Formula; Symmetry; Theory; Result
FeBiO; R-3m; r2SCAN meta-GGA; magnetic moment per atom 1.34 μ_B/atom
Na2AuCuSe2; C2/m; HSE06 hybrid DFT; theoretical minimum vertical band gap 1.663 eV
V3NbHf2N6; P3m1; MACE-MPA-0 (machine-learned potential); "VRH shear modulus G 106.2 GPa; isotropic Young's modulus in the Voigt–Reuss–Hill (VRH) scheme 276.9 GPa; C11 375.7 GPa; C12 168.7 GPa; C13 174.5 GPa; C33 336.2 GPa"
Ag₂HgGeSe₂Te₂; P1; GGA-PBEsol; "lattice constant a 6.119 Å; b lattice parameter 6.132 Å; cell length c 7.381 Å; crystallographic density D_x 6.611 g/cm3; average distance from each atom to its closest neighbor 2.546 Å"